Computed values

PBEsol+D3 run on GaAl3As4 in R3m, neutral As monovacancy (VAs) (site 8 of 8), 48-atom supercell, referenced to the pure elements (remark: doubtful: it includes the strain energy of another functional's geometry) finished: energy of formation = 3.88 eV
HSE06 run on Pr2Fe2O3Se2 in I4/mmm finished: largest single-site spin moment (m_max) = 3.289 Bohr magnetons
HSE06+D3(BJ) run on WMo3ReS10 in Cm, 2D sheet, number of layers: 1 finished: calculated bandgap energy = 0.00 eV
r2SCAN run on ScGa2Al3N6 in P3m1, neutral N monovacancy (VN) (site 6 of 6), 36-atom supercell, referenced to the pure elements finished: energy of formation = 4.62 eV
PET-OMAD-S (machine-learned potential) run on Lu3In3Te5Se in Cm finished: polycrystalline transverse sound velocity = 1.438 km s⁻¹, Debye characteristic temperature from elastic data = 153.5 K
HSE06+D3 run on Hf2TiS4Se2 in C2/m, sheet, 1 layer finished: ionization energy = 6.28 eV
HSE06 run on Ti3Sn in I4/mmm, (100) surface, 6.0 Å film (remark: doubtful: it includes the strain energy of another functional's geometry) finished: surface energy = 1.80 J m⁻²
PBEsol run on MnZn11Ga in Cm (remark: doubtful: the cell and its end members may not have kept one structure) finished: excess enthalpy over a mechanical mixture of Im-3 MnGa12 and Im-3 MnZn12 = -10.59 meV/atom
rVV10 run on TeSeF in P-1, Bi at the Se position (BiSe), 1/12 substitution finished: lattice constant a = 3.803 Å, unit-cell parameter b = 6.091 Å, c-axis length = 6.912 Å, average bond length at the dopant site (2 nearest neighbors) = 2.432 Å, relative change in volume per atom = 2.031 %
r2SCAN run on 6H-BaRuO3 in P63/mmc, Cu substituting for Ru (site 2 of 2), 1 in 6 (remark: doubtful: the cells may be in different spin or electronic states, so their differences needn't come from the stated change) finished: substitutional energy = -0.17 eV
LDA+U run on U3H2O10 in P-1, F substituting for O (site 5 of 5), 1 in 20 finished: cell spin magnetic moment = 1 Bohr magnetons, largest single-site spin moment (m_max) = 0.746 Bohr magnetons
r2SCAN run on Co6Ni7Cu in P3m1, Zn at the Co position (ZnCo) (site 1 of 6), with 4.17% zinc finished: lattice constant a = 2.470 Å, c-axis length = 28.35 Å, average bond length at the dopant site (12 nearest neighbors) = 2.484 Å, relative change in volume per atom = 0.339 %
PET-MAD-S 1.6 (machine-learned potential) run on Ru6Al4SiGe in C2/m finished: formation energy = -0.67 eV per atom
r2SCAN+D3(BJ) run on HfTa2TiSe8 in Cm, 2D sheet, 2-layer finished: vacuum work function = 5.10 eV
PBEsol run on YHfSb, film with its surfaces parallel to the (100) planes, slab thickness of about 8 Å, indexed in the ordered cell, Y atoms nearest the surface replaced with Gd finished: average nearest-neighbour interatomic distance = 3.015 Å, distance between the outermost atomic planes = 6.587 Å, nearest-neighbor distance between a substituted site and the rest of the film = 3.082 Å
HSE06 run on Hf3SnSe6Te2, As at the Te position (AsTe) (next to 3 Hf) in a sheet, 1/6 substitution (remark: doubtful: it includes the strain energy of another functional's geometry) finished: substitutional energy = 1.34 eV
r2SCAN run on Y4PtGa12 in Im-3m, Si at the Ga position (SiGa) (12-fold site), 1/24 substitution finished: lattice constant a = 8.565 Å, average bond length at the dopant site (12 nearest neighbors) = 2.928 Å, relative change in volume per atom = -0.246 %
BLYP run on PdCr2Te4 in I41/amd finished: N(E) within ~0.4 eV of EF = 0.517 states/eV per atom, spin polarisation of the electronic states near the Fermi level = 16.78 %, largest single-site spin moment (m_max) = 3.048 Bohr magnetons
PET-OMAD-S (machine-learned potential) run on NiAs-type AlAs in P6_3/mmc, Mg at the Al position (MgAl), 1/18 substitution finished: substitutional energy = -0.18 eV
HSE06 run on CaMgSb in I4/mmm, (100) surface, 6.6 Å film finished: N(E) within ~0.2 eV of EF = 0.318 states/eV per atom
LAK run on La3RhAl3Ge2 in P31m finished: N(E) within ~0.4 eV of EF = 0.371 states/eV per atom
HSE06 run on ZnMn2SnO6 in R3, neutral Mn vacancy (site 1 of 2), 40-atom cell (remark: doubtful) finished: calculated max. energy gap near EF = 0.426 eV
r2SCAN+D3(BJ) run on Cs2NaWF6 in Fm-3m, neutral Na interstitial (Na_i), 30-atom host supercell (remark: doubtful: the average over energy may be far from the value at the Fermi level itself, and can even change the other way) finished: N(E) within ~0.4 eV of EF = 0.733 states/eV per atom
r2SCAN+SOC run on Cu2GeS3 in Imm2, Ag at the Ge position (AgGe), 1/5 substitution finished: N(E) within ~0.4 eV of EF = 0.342 states/eV per atom